Computed values

With rev-vdW-DF2, we obtain for Ru(acac)(CO) on Ru(10-15) (acac: acetylacetonate) a net Bader charge of the adsorbate of -0.92 e, a ΔWF on adsorption, 1.69 nm² per adsorbate of -0.17 eV and a highest harmonic wavenumber of the adsorbate of 3069 1/cm.